- Nb (space group Im-3m), in shear on (112) along [-1-11], other stresses relaxed: PBEsol (remark: not checked against measurements) engineering shear strain at the peak stress 21 %
- InGaZnO4 in the amorphous phase, O vacancy holding one H (charge 0; as H on metal; the missing O was bonded to 1 In, 1 Ga and 1 Zn; nearest metals Ga at 1.8 Å, In at 2.0 Å, Zn at 2.5 Å, Zn at 2.8 Å and Ga at 3.6 Å): HSE06 on r2SCAN geometries (remark: not checked against measurements; a learned potential made the glass; it may ionize in a larger cell; this form is never the stable one in HSE06) standard deviation of the whole ESR pattern from In, Ga and H hyperfine splittings 626.7 mT, standard deviation of the whole ESR pattern from In, Ga and H hyperfine splittings (without the nucleus that adds most) 15.3 mT, participation ratio of the spin (as a share of a cell of about 170 atoms) 0.025
- amorphous phase of In-Ga-Zn-O with 2:1:2 cation stoichiometry, O atom (neighbours Zn at 1.99 Å (which has 3 O), Zn at 2.00 Å (4 O), Zn at 2.01 Å (5 O), In at 2.27 Å (5 O); 2.97 Å from the defect) at an O vacancy holding one H (charge -1; as H on metal; the missing O was bonded to 1 In, 1 Ga and 1 Zn; nearest metals Ga at 1.9 Å, Zn at 1.9 Å, In at 2.2 Å, In at 3.5 Å and Ga at 3.5 Å): LAK ΔSCF on r2SCAN geometries (remark: not checked against measurements; a learned potential made the glass; it may ionize in a larger cell; metals trap two of the electrons, and in HSE06 such forms are almost never as stable as charge +1; without the cell's charged background, about 0.2 eV higher per unit of positive charge) core-level O 1s binding-energy shift (relative to its element's mean in the defect-free film) -0.16 eV
- germanium diffusion along the Σ5 (210)[001] symmetric tilt grain boundary in fcc copper: r2SCAN (remark: this method missed its lab check) segregation energy from its most stable site in bulk Cu (negative if bound) -0.42 eV
- F–Co pair (neutral atoms, isolated), lowest electronic state found, spin-unrestricted: scalar-relativistic MP2 (remark: unlike r2SCAN's) net number of unpaired spins (0.35 Å apart) 0.00, net number of unpaired spins (0.8 Å apart) 0.00
- BN (space group F-43m), Sb on B's site, with the pure elements as reservoirs: HSE06 (remark: not checked against measurements) formation energy with Fermi level in mid gap 13.76 eV, most stable charge with Fermi level in mid gap 2 e, formation energy with Fermi level at valence band top (charge +2) 7.97 eV, formation energy with Fermi level at valence band top (charge +1) 11.89 eV, formation energy with Fermi level at valence band top (charge 0) 16.54 eV
- wurtzite AlN with 4.17% Ca and 2.08% V on the cation sublattice, stress-free, one quasi-random Al45Ca2VN48 cell, uniform polarization reversal through the layered hexagonal structure: r2SCAN+rVV10 (remark: this method missed its lab check; real films switch at far lower fields) intrinsic coercive field from the path's steepest slope (forward) 28.8 MV/cm, intrinsic coercive field from the path's steepest slope (backward) 28.9 MV/cm
- CH3Cl adsorbed on Ni-terminated δ-Ni2Si(100) (axes b < a < c): optB88-vdW//rev-vdW-DF2 (remark: the same calculation in rev-vdW-DF2 missed its lab check on binding energies) harmonic free energy of adsorption at 10 Pa (200 °C) 0.30 eV, harmonic free energy of adsorption at 10 Pa (300 °C) 0.52 eV, harmonic free energy of adsorption at 10 Pa (400 °C) 0.73 eV
- first intermediate in the aqueous cleavage of the Si-O bond of Si(OH)2F-OSiH3 (a cluster model of SiO2) by water (helped by H2SO4), 3 further explicit waters, etchant at 1 mol/L, its parts already together, associative path; at this point: adduct: ωB97M-V/SMD//B3LYP-D4 Si-O Wiberg bond order (bond to the leaving group) 0.70, intrinsic atomic orbital charge on the central Si 1.94 e, intrinsic atomic orbital charge on the leaving O -1.02 e
- SnCl2 adsorbed on the hydroxylated α-Al2O3 (0001) surface (15.3 bridging OH nm⁻²), coverage 0.73 per nm², intact: ωB97M-V//r2SCAN+rVV10 (remark: not checked against measurements) adsorption energy (negative if bound) -1.96 eV
- WC (space group P-6m2), unsupported (0001) film with a thickness of 2.41 nm, made, 17 atomic layers, both faces W-terminated, 300 K, current along [11-20]: RPBE on rescaled r2SCAN geometries (remark: not checked against measurements) ballistic conductance per width (Fermi level shifted by -0.2 eV) 13.3 G₀/nm, ballistic conductance per width (Fermi level shifted by -0.1 eV) 11.4 G₀/nm, ballistic conductance per width (Fermi level shifted by +0.1 eV) 8.93 G₀/nm, ballistic conductance per width (Fermi level shifted by +0.2 eV) 8.03 G₀/nm
- Si3N4 on Si(001), N vacancy (charge 0; spin moment 1 μB; 3.3 Å into the amorphous Si3N4 from the interface; nearest its centre are Si at 1.5 Å, Si at 1.5 Å and Si at 1.8 Å) in a stack: PBEsol on HSE06 geometries (remark: atoms' shifts narrowly missed their lab check; one small model of the interface) initial-state Si 2p binding-energy shift caused by the defect (one atom 1.5 Å from the defect's centre, the lower in value of 2 sorts there) -0.06 eV, initial-state Si 2p binding-energy shift caused by the defect (one atom 1.5 Å from the defect's centre, the higher in value of 2 sorts there) 0.15 eV, initial-state Si 2p binding-energy shift caused by the defect (one atom 1.8 Å from the defect's centre) -0.10 eV, initial-state N 1s binding-energy shift caused by the defect (one atom 2.2 Å from the defect's centre) 0.39 eV, initial-state N 1s binding-energy shift caused by the defect (one atom 2.5 Å from the defect's centre) 0.26 eV, initial-state N 1s binding-energy shift caused by the defect (one atom 2.6 Å from the defect's centre) 0.23 eV